Simulation summary

Pca2₁ ZrO₂ with 6.25% Al on cation sites, compensated by vacancies on 1.56% of O sites, film orientation (001), biaxial strain -2%, alloy model: one Zr₃₀Al₂O₆₃ SQS, domain state: single, tensor axes: 1 = long axis, 3 = P direction from the fluorite reference; DFT (LDA) (remark: not checked against measurements); piezoelectric coefficient e31: 0.03 C m⁻²; piezoelectric coefficient e32: -1.58 C m⁻²; piezoelectric coefficient e15: 0.09 C m⁻²; piezoelectric coefficient e24: 1.14 C m⁻²
wurtzite AlN with 33.3% Sb on the cation sublattice, zero stress, one Al₃₂Sb₁₆N₄₈ special quasirandom structure (SQS), single-domain; DFT-PBEsol (remark: not checked against measurements; the gap is narrow, which makes responses unsure); piezoelectric coefficient e31: 0.27 C m⁻²; piezoelectric coefficient e15: 0.07 C m⁻²; effective piezoelectric stress coefficient e31,f of a clamped film: -0.11 C m⁻²
wurtzite ZnO with Be on 50% of the cation sites, stress-free, one quasi-random Zn24Be24O48 cell, single domain; DFT-r2SCAN (remark: not checked against measurements); piezoelectric coefficient e31: -0.46 C m⁻²; piezoelectric coefficient e15: -0.23 C m⁻²; effective piezoelectric stress coefficient e31,f of a clamped film: -0.69 C m⁻²
polar orthorhombic (Pca21) ZrO2 with Lu on 12.5% of the cation sites and compensating vacancies on 3.12% of the O sites, stress-free, one quasi-random Zr28Lu4O62 cell, single domain, axis 1 the long one and 3 along the polarization as counted from fluorite; DFT-HSE06 (remark: not checked against measurements; the polar phase is strongly distorted); piezoelectric coefficient e31: -0.26 C m⁻²; piezoelectric coefficient e32: -1.13 C m⁻²; piezoelectric coefficient e15: -0.04 C m⁻²; piezoelectric coefficient e24: 0.92 C m⁻²
polar orthorhombic (Pca21) Hf0.5Zr0.5O2 with Y on 6.25% of the cation sites, Ge on 3.12% of the cation sites and compensating vacancies on 1.56% of the O sites, stress-free, one quasi-random Zr15Hf14Y2GeO63 cell, single domain, axis 1 the long one and 3 along the polarization as counted from fluorite; r2SCAN+rVV10 (remark: not checked against measurements); piezoelectric coefficient e31: -1.28 C m⁻²; piezoelectric coefficient e32: -1.40 C m⁻²; piezoelectric coefficient e15: -0.08 C m⁻²; piezoelectric coefficient e24: 0.68 C m⁻²
Pca2₁ ZrO₂ with 18.8% Sc on cation sites, compensated by vacancies on 4.69% of O sites, σ = 0, Zr₂₆Sc₆O₆₁ SQS (one configuration), monodomain, direction 1 = longest axis, direction 3 = +P defined from the fluorite structure; r2SCAN+rVV10 (remark: not checked against measurements; a more distorted form of the stress-free polar phase is lower); piezoelectric coefficient e31: 0.89 C m⁻²; piezoelectric coefficient e32: -1.30 C m⁻²; piezoelectric coefficient e15: 0.15 C m⁻²; piezoelectric coefficient e24: 1.10 C m⁻²
GaN (wurtzite), Ca content 16.7% and Si content 16.7% of cation sites, (0001) film, -2% biaxial strain, one Ga₃₂Ca₈Si₈N₄₈ SQS, single-domain; r2SCAN+rVV10 (remark: not checked against measurements); piezoelectric coefficient e31: -0.65 C m⁻²; piezoelectric coefficient e15: -0.46 C m⁻²; effective piezoelectric stress coefficient e31,f of a clamped film: -0.77 C m⁻²
polar orthorhombic (Pca21) ZrO2 with Y on 6.25% of the cation sites, Ti on 3.12% of the cation sites and compensating vacancies on 1.56% of the O sites, stress-free, one quasi-random Zr29Y2TiO63 cell, single domain, axis 1 the long one and 3 along the polarization as counted from fluorite; DFT-HSE06 (remark: not checked against measurements); piezoelectric coefficient e31: -4.08 C m⁻²; piezoelectric coefficient e32: -3.13 C m⁻²; piezoelectric coefficient e15: -0.44 C m⁻²; piezoelectric coefficient e24: 0.48 C m⁻²
w-AlN:Sc with Sc at 50% of cation sites, located in every other (0001) cation plane, unstrained single-domain Al₂₄Sc₂₄N₄₈ supercell; DFT-HSE06; piezoelectric coefficient e31: -0.57 C m⁻²; piezoelectric coefficient e15: -0.29 C m⁻²; effective piezoelectric stress coefficient e31,f of a clamped film: -1.86 C m⁻²
polar orthorhombic (Pca21) HfO2 with Sc on 6.25% of the cation sites and compensating vacancies on 1.56% of the O sites, (111) film at +3% biaxial strain, one quasi-random Hf30Sc2O63 cell, single domain, axis 1 the long one and 3 along the polarization as counted from fluorite; r2SCAN+rVV10 (remark: not checked against measurements); piezoelectric coefficient e31: -3.85 C m⁻²; piezoelectric coefficient e32: -2.31 C m⁻²; piezoelectric coefficient e15: -0.57 C m⁻²; piezoelectric coefficient e24: 0.66 C m⁻²
Ti-doped polar orthorhombic ZrO₂ (Pca2₁) with Ti on 18.8% of cation sites, σ = 0, Zr₂₆Ti₆O₆₄ SQS (one configuration), monodomain, direction 1 = longest axis, direction 3 = +P defined from the fluorite structure; DFT-PBEsol (remark: not checked against measurements); piezoelectric coefficient e31: -4.58 C m⁻²; piezoelectric coefficient e32: -3.32 C m⁻²; piezoelectric coefficient e15: -0.84 C m⁻²; piezoelectric coefficient e24: 0.72 C m⁻²
wurtzite GaN with B on 16.7% of the cation sites, stress-free, one quasi-random Ga40B8N48 cell, single domain; r2SCAN+rVV10 (remark: not checked against measurements); piezoelectric coefficient e31: -0.41 C m⁻²; piezoelectric coefficient e15: -0.22 C m⁻²; effective piezoelectric stress coefficient e31,f of a clamped film: -0.40 C m⁻²
Pca2₁ HfO₂ with 6.25% Gd on cation sites, compensated by vacancies on 1.56% of O sites, film orientation (111), biaxial strain +3%, alloy model: one Hf₃₀Gd₂O₆₃ SQS, domain state: single, tensor axes: 1 = long axis, 3 = P direction from the fluorite reference; DFT-r2SCAN (remark: not checked against measurements); piezoelectric coefficient e31: -6.00 C m⁻²; piezoelectric coefficient e32: -3.51 C m⁻²; piezoelectric coefficient e15: -0.78 C m⁻²; piezoelectric coefficient e24: 0.57 C m⁻²
wurtzite AlN with 41.7% Sc on the cation sublattice, zero stress, one Al₂₈Sc₂₀N₄₈ special quasirandom structure (SQS), single-domain; DFT (LDA); piezoelectric coefficient e31: -0.90 C m⁻²; piezoelectric coefficient e15: -0.20 C m⁻²; effective piezoelectric stress coefficient e31,f of a clamped film: -4.72 C m⁻²
wurtzite ZnO with 25% Be on the cation sublattice, zero stress, one Zn₃₆Be₁₂O₄₈ special quasirandom structure (SQS), single-domain; r2SCAN+rVV10 (remark: not checked against measurements); piezoelectric coefficient e31: -0.60 C m⁻²; piezoelectric coefficient e15: -0.44 C m⁻²; effective piezoelectric stress coefficient e31,f of a clamped film: -1.12 C m⁻²
scandium-doped wurtzite ZnO (4.17% of the cation sites) with 2.08% compensating cation vacancies, zero stress, one Zn₄₅Sc₂O₄₈ special quasirandom structure (SQS), single-domain; DFT-HSE06 (remark: not checked against measurements); piezoelectric coefficient e31: -0.49 C m⁻²; piezoelectric coefficient e15: -0.41 C m⁻²; effective piezoelectric stress coefficient e31,f of a clamped film: -1.35 C m⁻²
Pca2₁ Hf₀.₅Zr₀.₅O₂ with 12.5% Gd on cation sites, compensated by vacancies on 3.12% of O sites, film orientation (111), biaxial strain +2%, alloy model: one Hf₁₄Zr₁₄Gd₄O₆₂ SQS, domain state: single, tensor axes: 1 = long axis, 3 = P direction from the fluorite reference; DFT-r2SCAN (remark: not checked against measurements; the polar phase is strongly distorted); piezoelectric coefficient e31: -1.76 C m⁻²; piezoelectric coefficient e32: -2.13 C m⁻²; piezoelectric coefficient e15: -0.19 C m⁻²; piezoelectric coefficient e24: 1.18 C m⁻²
wurtzite Al0.75Sc0.25N with Zr on 6.25% of the cation sites and compensating vacancies on 2.08% of the cation sites, (0001) film at +3% biaxial strain, one quasi-random Al32Sc12Zr3N48 cell, single domain; DFT-PBEsol (remark: not checked against measurements); piezoelectric coefficient e31: -0.72 C m⁻²; piezoelectric coefficient e15: -0.06 C m⁻²; effective piezoelectric stress coefficient e31,f of a clamped film: -4.63 C m⁻²
wurtzite AlN with 41.7% Sc on the cation sublattice, (0001) film, -1% biaxial strain, one Al₂₈Sc₂₀N₄₈ SQS, single-domain; DFT-PBEsol (remark: not checked against measurements); piezoelectric coefficient e31: -0.80 C m⁻²; piezoelectric coefficient e15: -0.27 C m⁻²; effective piezoelectric stress coefficient e31,f of a clamped film: -2.94 C m⁻²
Pca2₁ ZrO₂ with 6.25% Al on cation sites, compensated by vacancies on 1.56% of O sites, σ = 0, Zr₃₀Al₂O₆₃ SQS (one configuration), monodomain, direction 1 = longest axis, direction 3 = +P defined from the fluorite structure; DFT-PBEsol (remark: not checked against measurements); piezoelectric coefficient e31: -1.24 C m⁻²; piezoelectric coefficient e32: -2.11 C m⁻²; piezoelectric coefficient e15: -0.23 C m⁻²; piezoelectric coefficient e24: 1.10 C m⁻²
Pca2₁ Hf₀.₅Zr₀.₅O₂ with 12.5% Sc on cation sites, compensated by vacancies on 3.12% of O sites, film orientation (001), biaxial strain 0%, alloy model: one Hf₁₄Zr₁₄Sc₄O₆₂ SQS, domain state: single, tensor axes: 1 = long axis, 3 = P direction from the fluorite reference; DFT (LDA) (remark: not checked against measurements; the polar phase is strongly distorted); piezoelectric coefficient e31: 1.14 C m⁻²; piezoelectric coefficient e32: -0.94 C m⁻²; piezoelectric coefficient e15: 0.38 C m⁻²; piezoelectric coefficient e24: 1.09 C m⁻²
Al₀.₆₇Sc₀.₃₃N (wurtzite), Zn content 8.33% and Ti content 8.33% of cation sites, zero stress, one Al₂₄Sc₁₆Ti₄Zn₄N₄₈ special quasirandom structure (SQS), single-domain; r2SCAN+rVV10 (remark: not checked against measurements); piezoelectric coefficient e31: -0.71 C m⁻²; piezoelectric coefficient e15: -0.20 C m⁻²; effective piezoelectric stress coefficient e31,f of a clamped film: -3.19 C m⁻²
Pca2₁ HfO₂ with 12.5% Gd on cation sites, compensated by vacancies on 3.12% of O sites, film orientation (001), biaxial strain -2%, alloy model: one Hf₂₈Gd₄O₆₂ SQS, domain state: single, tensor axes: 1 = long axis, 3 = P direction from the fluorite reference; r2SCAN+rVV10 (remark: not checked against measurements); piezoelectric coefficient e31: -0.06 C m⁻²; piezoelectric coefficient e32: -1.26 C m⁻²; piezoelectric coefficient e15: 0.33 C m⁻²; piezoelectric coefficient e24: 0.79 C m⁻²
Pca2₁ ZrO₂ with 3.12% Ca on cation sites, compensated by vacancies on 1.56% of O sites, film orientation (001), biaxial strain -3%, alloy model: one Zr₃₁CaO₆₃ SQS, domain state: single, tensor axes: 1 = long axis, 3 = P direction from the fluorite reference; DFT-r2SCAN (remark: not checked against measurements); piezoelectric coefficient e31: -0.30 C m⁻²; piezoelectric coefficient e32: -2.12 C m⁻²; piezoelectric coefficient e15: 0.04 C m⁻²; piezoelectric coefficient e24: 0.86 C m⁻²
Pca2₁ ZrO₂ with 3.12% Ba on cation sites, compensated by vacancies on 1.56% of O sites, film orientation (001), biaxial strain -3%, alloy model: one Zr₃₁BaO₆₃ SQS, domain state: single, tensor axes: 1 = long axis, 3 = P direction from the fluorite reference; DFT (LDA) (remark: not checked against measurements); piezoelectric coefficient e31: -0.40 C m⁻²; piezoelectric coefficient e32: -2.27 C m⁻²; piezoelectric coefficient e15: 0.05 C m⁻²; piezoelectric coefficient e24: 0.87 C m⁻²
Pca2₁ HfO₂ with 3.12% Ca on cation sites, compensated by vacancies on 1.56% of O sites, film orientation (111), biaxial strain +3%, alloy model: one Hf₃₁CaO₆₃ SQS, domain state: single, tensor axes: 1 = long axis, 3 = P direction from the fluorite reference; r2SCAN+rVV10 (remark: not checked against measurements); piezoelectric coefficient e31: -2.77 C m⁻²; piezoelectric coefficient e32: -1.94 C m⁻²; piezoelectric coefficient e15: -0.43 C m⁻²; piezoelectric coefficient e24: 0.74 C m⁻²
Pca2₁ ZrO₂ with 18.8% Lu on cation sites, compensated by vacancies on 4.69% of O sites, σ = 0, Zr₂₆Lu₆O₆₁ SQS (one configuration), monodomain, direction 1 = longest axis, direction 3 = +P defined from the fluorite structure; DFT (LDA) (remark: not checked against measurements; the polar phase is strongly distorted); piezoelectric coefficient e31: 0.92 C m⁻²; piezoelectric coefficient e32: -0.52 C m⁻²; piezoelectric coefficient e15: 0.29 C m⁻²; piezoelectric coefficient e24: 0.61 C m⁻²
polar orthorhombic HfO₂ whose cation sites are 12.5% Y and 6.25% Si, with 3.12% of the O sites vacant to compensate, σ = 0, Hf₂₆Y₄Si₂O₆₂ SQS (one configuration), monodomain, direction 1 = longest axis, direction 3 = +P defined from the fluorite structure; DFT-r2SCAN (remark: not checked against measurements; the polar phase is strongly distorted); piezoelectric coefficient e31: -2.96 C m⁻²; piezoelectric coefficient e32: -2.56 C m⁻²; piezoelectric coefficient e15: -0.05 C m⁻²; piezoelectric coefficient e24: 0.73 C m⁻²
Pca2₁ ZrO₂ with 18.8% Tm on cation sites, compensated by vacancies on 4.69% of O sites, σ = 0, Zr₂₆Tm₆O₆₁ SQS (one configuration), monodomain, direction 1 = longest axis, direction 3 = +P defined from the fluorite structure; DFT-PBEsol (remark: not checked against measurements; the polar phase is strongly distorted); piezoelectric coefficient e31: 0.84 C m⁻²; piezoelectric coefficient e32: -0.60 C m⁻²; piezoelectric coefficient e15: 0.24 C m⁻²; piezoelectric coefficient e24: 0.58 C m⁻²
polar orthorhombic (Pca21) ZrO2 with Yb on 18.8% of the cation sites and compensating vacancies on 4.69% of the O sites, stress-free, one quasi-random Zr26Yb6O61 cell, single domain, axis 1 the long one and 3 along the polarization as counted from fluorite; DFT-HSE06 (remark: not checked against measurements; the polar phase is strongly distorted); piezoelectric coefficient e31: 0.32 C m⁻²; piezoelectric coefficient e32: -0.73 C m⁻²; piezoelectric coefficient e15: 0.15 C m⁻²; piezoelectric coefficient e24: 0.49 C m⁻²
Pca2₁ Hf₀.₅Zr₀.₅O₂ with 12.5% La on cation sites, compensated by vacancies on 3.12% of O sites, σ = 0, Hf₁₄Zr₁₄La₄O₆₂ SQS (one configuration), monodomain, direction 1 = longest axis, direction 3 = +P defined from the fluorite structure; r2SCAN+rVV10 (remark: not checked against measurements); piezoelectric coefficient e31: -1.44 C m⁻²; piezoelectric coefficient e32: -1.67 C m⁻²; piezoelectric coefficient e15: 0.09 C m⁻²; piezoelectric coefficient e24: 0.49 C m⁻²
Pca2₁ ZrO₂ with 6.25% Ba on cation sites, compensated by vacancies on 3.12% of O sites, film orientation (001), biaxial strain -2%, alloy model: one Zr₃₀Ba₂O₆₂ SQS, domain state: single, tensor axes: 1 = long axis, 3 = P direction from the fluorite reference; r2SCAN+rVV10 (remark: not checked against measurements); piezoelectric coefficient e31: -0.90 C m⁻²; piezoelectric coefficient e32: -2.29 C m⁻²; piezoelectric coefficient e15: -0.11 C m⁻²; piezoelectric coefficient e24: 0.61 C m⁻²